Computed values

crystal & case & method & remark & result \\
\hline
Ti(CH$_{3}$)Cl$_{3}$ + (CH$_{3}$)$_{3}$CNH$_{2}$ → Ti((CH$_{3}$)$_{3}$CNH)Cl$_{3}$ + CH$_{4}$ (protonolysis, gas phase) & - & PW6B95-D3(BJ)//ωB97X-D3(BJ) & the same calculation in ωB97M-V missed its lab check on transition metals' reaction enthalpies & ΔH$_{r}$(T = 298 K) -124.4 kJ mol⁻¹ \\
protonolysis reaction MoO$_{2}$BrI(g) + HI(g) → MoO$_{2}$I$_{2}$(g) + HBr(g) & - & r2SCAN-D4//ωB97X-D3(BJ) & the same calculation in ωB97M-V missed its lab check on transition metals' reaction enthalpies & ΔH$_{r}$(T = 298 K) 4.6 kJ mol⁻¹ \\
MoCl$_{5}$ + CH$_{3}$C(O)OH → Mo(CH$_{3}$C(O)O)Cl$_{4}$ + HCl (protonolysis, gas phase) & - & PW6B95-D3(BJ)//ωB97X-D3(BJ) (ωB97X-V for some structures) & the same calculation in ωB97M-V missed its lab check on transition metals' reaction enthalpies & ΔH$_{r}$(T = 298 K) -22.2 kJ mol⁻¹ \\
SnCl$_{4}$ + CH$_{3}$C(O)OH → Sn(CH$_{3}$C(O)O)Cl$_{3}$ + HCl (protonolysis, gas phase) & - & CCSD(T)//ωB97X-D3(BJ) & - & ΔH$_{r}$(T = 298 K) 14.4 kJ mol⁻¹ \\
protonolysis reaction Rh(CH$_{2}$CHCH$_{2}$)$_{3}$(g) + PH$_{3}$(g) → Rh(CH$_{2}$CHCH$_{2}$)$_{2}$(PH$_{2}$)(g) + CH$_{3}$CHCH$_{2}$(g) & - & PBE0-D3(BJ)//ωB97X-D3(BJ) & the same calculation in ωB97M-V missed its lab check on transition metals' reaction enthalpies & ΔH$_{r}$(T = 298 K) -21.1 kJ mol⁻¹ \\
gas-phase protolysis Rh(hfac)(CO)2 + HN(CH3)2 → Rh(N(CH3)2)(CO)2 + Hhfac & Hhfac: hexafluoroacetylacetone (enol), hfac: hexafluoroacetylacetonate & ωB97M-V//ωB97X-D3(BJ) & this method missed its lab check on transition metals' reaction enthalpies & ΔH$_{r}$(T = 298 K) 159.7 kJ mol⁻¹; Gibbs free energy change for the reaction at 100 °C and 1 bar 148.3 kJ mol⁻¹; Gibbs free energy change for the reaction at 200 °C and 1 bar 145.2 kJ mol⁻¹; Gibbs free energy change for the reaction at 300 °C and 1 bar 142.0 kJ mol⁻¹; Gibbs free energy change for the reaction at 400 °C and 1 bar 138.9 kJ mol⁻¹ \\
protonolysis reaction GeH(OH)$_{3}$(g) + H$_{2}$O(g) → Ge(OH)$_{4}$(g) + H$_{2}$(g) & - & PBE0-D3(BJ)//ωB97X-D3(BJ) & - & ΔH$_{r}$(T = 298 K) -31.4 kJ mol⁻¹ \\
protonolysis reaction BCl(OCH$_{3}$)$_{2}$(g) + CH$_{3}$OH(g) → B(OCH$_{3}$)$_{3}$(g) + HCl(g) & - & ωB97M-V//ωB97X-D3(BJ) & - & ΔH$_{r}$(T = 298 K) -44.7 kJ mol⁻¹; Gibbs free energy change for the reaction at 100 °C and 1 bar -32.4 kJ mol⁻¹; Gibbs free energy change for the reaction at 200 °C and 1 bar -29.0 kJ mol⁻¹; Gibbs free energy change for the reaction at 300 °C and 1 bar -25.7 kJ mol⁻¹; Gibbs free energy change for the reaction at 400 °C and 1 bar -22.4 kJ mol⁻¹ \\
RuF5 + SiH(CH3)3 → RuHF4 + SiF(CH3)3 (gas-phase ligand exchange) & - & r2SCAN-D4//ωB97X-D3(BJ) & not checked against measurements & ΔH$_{r}$(T = 298 K) -217.1 kJ mol⁻¹ \\
gas-phase abstraction Cu(P(CH3)3)(acac) + NH2 → Cu(CH3C(O)CHC(CH2)O)(P(CH3)3) + NH3 & acac: acetylacetonate & r2SCAN-D4//ωB97X-D3(BJ) & the same calculation in ωB97M-V missed its lab check on transition metals' reaction enthalpies & ΔH$_{r}$(T = 298 K) -58.6 kJ mol⁻¹ \\
protonolysis reaction Nb(CH$_{3}$)$_{3}$Cl$_{2}$(g) + HCOOH(g) → Nb(HCOO)(CH$_{3}$)$_{3}$Cl(g) + HCl(g) & - & CCSD(T)//ωB97X-D3(BJ) & the same calculation in ωB97M-V missed its lab check on transition metals' reaction enthalpies & ΔH$_{r}$(T = 298 K) 6.4 kJ mol⁻¹ \\
gas-phase ligand exchange Ti(CH3)2Cp2 + SiH3N(CH3)2 → Ti(N(CH3)2)(CH3)Cp2 + SiH3CH3 & - & ωB97M-V//ωB97X-D3(BJ) & not checked against measurements & ΔH$_{r}$(T = 298 K) -22.3 kJ mol⁻¹; Gibbs free energy change for the reaction at 100 °C and 1 bar -12.7 kJ mol⁻¹; Gibbs free energy change for the reaction at 200 °C and 1 bar -10.2 kJ mol⁻¹; Gibbs free energy change for the reaction at 300 °C and 1 bar -7.8 kJ mol⁻¹; Gibbs free energy change for the reaction at 400 °C and 1 bar -5.3 kJ mol⁻¹ \\
gas-phase silylation reaction MoOF$_{4}$ + Si$_{2}$Cl$_{6}$ → MoO(SiCl$_{3}$)F$_{3}$ + SiCl$_{3}$F & - & PBE0-D3(BJ)//ωB97X-D3(BJ) & not checked against measurements & ΔH$_{r}$(T = 298 K) -36.1 kJ mol⁻¹ \\
gas-phase ligand exchange between MoF$_{6}$ and In(CH$_{3}$)$_{3}$ to form Mo(CH$_{3}$)F$_{5}$ and In(CH$_{3}$)$_{2}$F & - & PW6B95-D3(BJ)//ωB97X-D3(BJ) & not checked against measurements & ΔH$_{r}$(T = 298 K) -3.1 kJ mol⁻¹ \\
gas-phase ligand exchange between SiH(CH$_{3}$)$_{3}$ and GeH$_{4}$ to form SiH$_{2}$(CH$_{3}$)$_{2}$ and GeH$_{3}$CH$_{3}$ & - & PW6B95-D3(BJ)//ωB97X-D3(BJ) & not checked against measurements & ΔH$_{r}$(T = 298 K) 16.6 kJ mol⁻¹ \\
gas-phase ligand exchange between Ga(C$_{2}$H$_{5}$)F$_{2}$ and Zn(C$_{2}$H$_{5}$)$_{2}$ to form Ga(C$_{2}$H$_{5}$)$_{2}$F and Zn(C$_{2}$H$_{5}$)F & - & CCSD(T)//ωB97X-D3(BJ) & not checked against measurements & ΔH$_{r}$(T = 298 K) -8.9 kJ mol⁻¹ \\